Crystal, Symmetry, Case, Method, Mean outward shift of the defect site's first shell of neighbours [Å], Largest shift of a host atom [Å]
Cu2ZrSTe2, "P-1, triclinic", "neutral zirconium-on-copper antisite (next to 1 Cu, 2 S, 2 Te and 2 Zr), 24-atom cell", r²SCAN, 0.111, 0.302
InGa3Al3As7, Cm, "neutral As vacancy (site 3 of 7), 42-atom cell", r²SCAN, -0.226, 0.576